| compound | symmetry | case | method | remark | result |
|---|---|---|---|---|---|
| rhombohedral K2Ge(IO3)6 | R-3 | Ga(Ge) | r²SCAN with HSE06 band edges | - | transition level above valence band (+3/0) 0.79 eV; transition level below conduction band (+3/0) 3.74 eV |
| tetragonal CoRh9Pt2 | P4/mmm | - | r²SCAN + SOC | - | orbital moments (spins along [110], Co) 0.072 μB; orbital moments (spins along [110], Pt) -0.012 μB |
| orthorhombic SmPtGe2 | Immm | - | r2SCAN | - | field gradient Vzz (Pt) 7.61 ×10²¹ V/m²; field gradient's asymmetry (Pt) 0.89 |
| monoclinic Cs2Tb2NpSe6 | C2/m | - | r²SCAN+rVV10 | 4f levels left out | calculated band gap with spin-orbit coupling 1.26 eV |
| tetragonal TmCrO4 | I4122 | - | r²SCAN+U | - | rms displacement along one axis at 0 K (Tm) 0.030 Å; rms displacement along one axis at 0 K (Cr) 0.036 Å; rms displacement along one axis at 0 K (O) 0.060 Å |
| Fe0.5Cr1.5O3 | R-3c | random alloy | r²SCAN+U | - | mean sizes of spin moments in atomic spheres (Cr) 2.40 μB; mean sizes of spin moments in atomic spheres (Fe) 3.92 μB; mean sizes of spin moments in atomic spheres (O) 0.05 μB |
| orthorhombic Fe2Ni5Ir | Pbam | - | r2SCAN | - | field gradient Vzz (Ir) 4.22 ×10²¹ V/m²; field gradient's asymmetry (Ir) 0.87; quadrupole coupling size (Ir) 83.3 MHz; highest NQR line (Ir) 46.6 MHz |
| tetragonal ZrTi2Fe | P4/mmm | - | r2SCAN | - | mean spins by Hirshfeld partitioning (Fe) 1.47 μB |